Computed values

Sn3CGe2 (11-20) surface in P3m1, thickness t = 8.1 Å; r2SCAN; surface formation energy 0.6 J/m2
L12 TiZn3 in Pm-3m, (111) surface, 8.9 Å film; PET-OMat-S (machine-learned potential); surface formation energy 1.3 J/m2
HfTiO4 (010) surface in P2_1/m, thickness t = 3.8 Å; PBEsol; surface formation energy 0.5 J/m2
L12 TaCo3 in Pm-3m, (111) surface, 6.2 Å film; MACE-MPA-0 (machine-learned potential); surface formation energy 2.6 J/m2
HInO2 in Pmn21, (100) surface, 13.3 Å film; MACE-MPA-0 (machine-learned potential); surface formation energy 1.1 J/m2
HfZrCN (110) surface in P4/mmm, thickness t = 6.9 Å; PBE; surface formation energy 1.5 J/m2
HfZr2CN2 (010) surface in Immm, thickness t = 9.2 Å; r2SCAN (remark: doubtful: it includes the strain energy of another functional's geometry); surface formation energy 1.6 J/m2
InGaAlP3 in Imm2, (010) surface, 4.0 Å film; PBE; surface formation energy 0.6 J/m2
CsBiF6 in R-3, (11-20) surface, 4.1 Å film; PBE+D3(BJ) (remark: doubtful: it includes the strain energy of another functional's geometry); surface formation energy 0.2 J/m2
Co2PdNi (110) surface in Pmmm, thickness t = 6.2 Å; PBE (remark: doubtful: it includes the strain energy of another functional's geometry); surface formation energy 1.9 J/m2
MgCdTe2 (11-20) surface in R3m, thickness t = 6.9 Å; CHGNet 0.3.0 (machine-learned potential); surface formation energy 0.1 J/m2
CrF3 in R-3c, (10-10) surface, 7.1 Å film; PBEsol; surface formation energy 1.2 J/m2
Al6SbAs5 (10-10) surface in P31m, thickness t = 12.2 Å; PET-OMat-S+D3(BJ) (machine-learned potential); surface formation energy 0.9 J/m2
Zn2PI (11-20) surface in R3m, thickness t = 8.1 Å; PET-MAD-S 1.6 (machine-learned potential); surface formation energy 0.4 J/m2
Mg3Zn2CdO6 (10-10) surface in P31m, thickness t = 10.0 Å; SevenNet-0 (machine-learned potential); surface formation energy 1.1 J/m2
rutile-type ZrO2 in P42/mnm, (001) surface, 8.1 Å film; PBEsol; surface formation energy 2.0 J/m2; vs experiment: ZrO2 (amorphous): mean surface energy 0.7 J/m² (surface enthalpy, derived from calorimetric data)
ScTaB2 (100) surface in Pmn2_1, thickness t = 9.4 Å; revPBE (remark: doubtful: it includes the strain energy of another functional's geometry); surface formation energy 2.5 J/m2
NiAgCu2 in P21/m, (010) surface, 7.9 Å film; PBEsol; surface formation energy 1.6 J/m2
monoclinic CoGe (100) surface in C2/m, thickness t = 5.8 Å; BLYP (remark: doubtful: it includes the strain energy of another functional's geometry); surface formation energy 1.1 J/m2
PbSnS2 in Amm2, (010) surface, 10.3 Å film; PET-OMat-S (machine-learned potential); surface formation energy 0.3 J/m2
Li4AlTaO6 (010) surface in Amm2, thickness t = 5.2 Å; SevenNet-0 (machine-learned potential); surface formation energy 0.5 J/m2
GeSnO4 (010) surface in Cmmm, thickness t = 6.6 Å; PBE (remark: doubtful: it includes the strain energy of another functional's geometry); surface formation energy 0.8 J/m2
Na3LiS4 (11-20) surface in P-6m2, thickness t = 4.3 Å; PBEsol; surface formation energy 0.4 J/m2
WMo (100) surface in Cmmm, thickness t = 4.8 Å; rev-vdW-DF2 (remark: doubtful: it includes the strain energy of another functional's geometry); surface formation energy 4.1 J/m2